Simulation summary

Calculations on rhombohedral Sc2SbS(11-20) surface (space group No. 160) (9.3 Å slab) with r2SCAN yield a vacuum work function of 3.89 eV.

Calculations on Ca3Ir2Ga (space group R-3c) with r2SCAN yield a unit-cell edge length a of 8.384 Å and a unit cell dimension c of 14.55 Å.

With TM, we obtain for the point defect S_P (site 1 of 2) in orthorhombic LiUFe4P4 (space group No. 65) (with 8.33% sulfur) an electronic density of states near the Fermi level (within about 0.4 eV) of 0.768 states/eV per atom.

With HSE06, we obtain for the (110) surface of Y2ScInN4 (space group Pmm2) (8.4 Å film) a mean NN distance of 2.216 Å, a z_max − z_min of the slab's atomic positions of 6.662 Å and a minimum interatomic distance of 2.044 Å.

With r2SCAN, we obtain for the point defect Ti_Ta (site 1 of 4) in monoclinic Ta5Nb2MoC8 (space group No. 12) (1/10 substitution) an energy of substitution of -0.98 eV.

With LDA, we obtain for orthorhombic YSc2Hf3Ir6 (space group No. 71) (remark: doubtful: it includes the strain energy of another functional's geometry) an E_form of -0.92 eV atom⁻¹.

Calculations on the (110) surface of RuPdP (space group F-43m) (9.8 Å film) with r2SCAN yield an electronic density of states near the Fermi level (within about 0.2 eV) of 0.506 states/eV per atom.

With PBEsol, we obtain for triclinic InGaSe2 (space group No. 2) an E_form of -0.45 eV atom⁻¹.

Calculations on a neutral Cu vacancy (next to 2 Cu) in La3PdCu3 (space group Imm2) (35-atom cell, from the pure elements) with PET-OMat-S (machine-learned potential) yield an E_f of 0.75 eV.

With optB88-vdW, we obtain for a neutral N vacancy (next to 3 Hf and 3 Zr) in Hf6ZrC3N4 (space group C2/m) (42-atom cell) an electronic density of states near the Fermi level (within about 0.4 eV) of 0.230 states/eV per atom.

With HSE06, we obtain for hexagonal Ag3ZnIn3(0001) surface (space group No. 194) (8.9 Å slab) (remark: doubtful) an electronic density of states near the Fermi level (within about 0.2 eV) of 0.291 states/eV per atom.

With optB88-vdW, we obtain for the (010) surface of Ag2Cu3In (space group Cm) (4.6 Å film) a vacuum work function of 4.24 eV.

With WC, we obtain for the point defect Bi_Sn in trigonal Ba3MnSn2O9 (space group No. 164) (1/4 substitution) a M_tot per cell of 6.92 μB and a maximum spin magnetic moment on a single atom of 2.852 μB.

Calculations on the point defect Sn_In in monoclinic PtInF6 (space group No. 12) (1/4 substitution) with vdW-DF yield an electronic density of states near the Fermi level (within about 0.4 eV) of 0.271 states/eV per atom.

Calculations on hexagonal HfTiGe (space group No. 189) with BEEF-vdW (remark: doubtful: it includes the strain energy of another functional's geometry) yield an E_form of -0.66 eV atom⁻¹.

With r2SCAN+D3(BJ), we obtain for a neutral Te vacancy (6-fold site) in Bi2Sb2S3Te3 (space group C2/m) (30-atom cell) an average outward displacement of the defect's nearest neighbors of -0.139 Å and a maximum atomic displacement in the host lattice of 0.147 Å.

With MS0, we obtain for the point defect B_i× in monoclinic Zr5NbC6 (space group No. 12) (36-atom supercell, referenced to the pure elements) (remark: doubtful: it includes the strain energy of another functional's geometry) an E_f of 2.34 eV.

With PBEsol, we obtain for monoclinic CoMnS3(100) surface (space group No. 11) (17.0 Å slab) a net spin moment of 0.48 Bohr magnetons per atom.

Calculations on the point defect V_Ti× (5-fold site) in tetragonal BaTi4O6 (space group No. 123) (33-atom simulation cell) with r2SCAN+D3(BJ)-ATM yield an electronic density of states near the Fermi level (within about 0.4 eV) of 0.353 states/eV per atom.

Calculations on the point defect F_N (site 4 of 4) in monoclinic TaNb6C3N4 (space group No. 8) (1/12 substitution) with r2SCAN yield an energy of substitution of -0.85 eV.

Calculations on Al3BAsP3 (space group Cm) with PBEsol yield a B_0 of 94 GPa.

Calculations on hexagonal ZrCrGe (space group No. 189) with r2SCAN yield a net spin moment of 0.61 Bohr magnetons per atom.

Calculations on a (001)-cut slab of Pd4Au5 (~12 Å slab cut parallel to {100} of the cubic parent structure, with Zn occupying the outermost Au sites) with PBEsol yield an electronic density of states near the Fermi level (within about 0.2 eV) of 0.523 states/eV per atom.

With LDA, we obtain for the point defect B_i× in rhombohedral Sc2NO (space group No. 166) (28-atom simulation cell) an electronic density of states near the Fermi level (within about 0.4 eV) of 0.216 states/eV per atom.